Calculated properties

- Ag2HgSiS3Te (space group Cm): hybrid DFT (HSE06) volume 25 Å³ per atom
- Ta2P2SO (space group P-1): MACE-MPA-0 (machine-learned potential) volume 15 Å³ per atom